DFT results

r²SCAN run on MgBe2Se3 (Cmc21) finished: crystallographic density D_x = 3.89 g/cm3, E_compound − E_competing phases = 33 meV atom⁻¹, atomization energy per atom = 3.90 eV/atom
r2SCAN+rVV10 run on orthorhombic LiInS2 (lithium indium sulfide) (Pna2_1, No. 33) finished: crystallographic density D_x = 3.42 g/cm3, E_compound − E_competing phases = -47 meV atom⁻¹, atomization energy per atom = 3.73 eV/atom; vs measured: density = 3.54 g/cm³ (orthorhombic)
r2SCAN+rVV10 run on cubic ordered Ga0.875Al0.125Sb (F-43m, No. 216) finished: crystallographic density D_x = 5.42 g/cm3, E_compound − E_competing phases = 1 meV atom⁻¹, atomization energy per atom = 3.17 eV/atom
r2SCAN+rVV10 run on rhombohedral CdSn2As2 (R-3m, No. 166) finished: crystallographic density D_x = 6.85 g/cm3, atomization energy per atom = 2.98 eV/atom, density of states at the Fermi level = 0.26 per eV per atom
r²SCAN run on rhombohedral Mg3NiO4 (R-3m, No. 166) finished: crystallographic density D_x = 4.40 g/cm3, E_compound − E_competing phases = 19 meV atom⁻¹, atomization energy per atom = 5.16 eV/atom
r2SCAN+U run on Al2VO5 (C2/c) finished: crystallographic density D_x = 4.18 g/cm3, E_compound − E_competing phases = 35 meV atom⁻¹
r²SCAN run on Cu2Mn3O8 (C2/m) finished: crystallographic density D_x = 5.37 g/cm3, E_compound − E_competing phases = 17 meV atom⁻¹, atomization energy per atom = 4.70 eV/atom; vs measured: density = 5.23 g/cm³ (monoclinic, single crystal, directly measured density, not X-ray)
r²SCAN run on hexagonal ScTaN2 (P6_3/mmc, No. 194) finished: crystallographic density D_x = 9.84 g/cm3, E_compound − E_competing phases = -77 meV atom⁻¹, atomization energy per atom = 7.23 eV/atom, density of states at the Fermi level = 0.01 per eV per atom